Computed values

TM predicts that TaMo3C2N2(11-20) surface (P-6m2, #187) (7.2 Å film) has a work function of 4.02 eV. GGA-PBEsol predicts that a (001)-cut slab of HfGe (about 10 Å thick) has a work function of 3.67 eV. HSE predicts that NbMo3(110) surface (Fm-3m, #225) (4.5 Å film) has a work function of 4.32 eV. HSE gives LaOsGe3(100) surface (I4mm, #107) (8.8 Å film) a work function of 4.27 eV. In experiments on Pt (Fm-3m), the work function is 5.65 eV (thermionic). DFT-LDA predicts that face-centered cubic Pt(311) surface (4.7 Å film) has a work function of 6.14 eV. GGA-PBEsol predicts that the (10-10) surface of SrMgAl4 (P6/mmm) (4.0 Å film) has a work function of 4.43 eV. optPBE-vdW predicts that LaYGa2(110) surface (P4/mmm, #123) (10.2 Å film) has a work function of 3.30 eV. GGA-PBEsol predicts that a (10-10) film of ZrNiAuAl (about 11 Å thick, with Pd for the outermost Au) has a work function of 3.82 eV. GGA-PBEsol gives HoCuPb(11-20) surface (P6_3mc, #186) (4.6 Å film) a work function of 3.85 eV. SOGGA predicts that Au3Ag2In2(001) surface (C2/m, #12) (13.2 Å film) has a work function of 4.05 eV. SOGGA predicts that La4YGa5(101) surface (P4/mmm, #123) (14.4 Å film) has a work function of 3.21 eV. GGA-PBEsol gives Nb2AuC(11-20) surface (R3m, #160) (9.4 Å film) a work function of 3.53 eV.